Computed values

Formula  Space group  Case  Theory  Remark  Result
SnGeSi$_2$O$_8$  P3  at a pressure of 2 GPa  DFT (r2SCAN)  -  theoretical E$_g$ 3.72 eV
CuAu-I ordered InGaAs2  P-4m2  -  DFT-LDA  without LO-TO splitting  highest optical phonon frequency at Γ 250 cm-1
Cd$_3$S$_2$Se  P3m1  uniaxial [0001] strain of -1%  MACE-MPA-0 (machine-learned potential)  -  V/N 27.4 Å³ per atom
titanium niobium nickel silicide Ti$_5$Nb$_2$NiSi$_8$  Pm  -  optB86b-vdW  doubtful: it includes the strain energy of another functional's geometry  enthalpy of formation -0.61 eV atom⁻¹